Simulation summary

compound, case, theory, remark, "outward translational energy of desorbed SiCl (estimated, 28.07 eV recoil) [eV]", "outward translational energy of desorbed SiCl2 (estimated, 29.05 eV recoil) [eV]"
"NH2/NH-terminated a-Si3N4, reconstructed, then dosed with HCl at 6.9 nm⁻²", "recoil ejection of SiCl2 from the surface, COM kick to SiCl2 along the outward normal, 2 Si-N bonds to slab, group's Si at depth 4.09 Å from topmost atom, A_cell = 1.16 nm², T = 0 K", r2SCAN molecular dynamics, not checked against measurements; a learned potential made the glass, 0.66, 4.69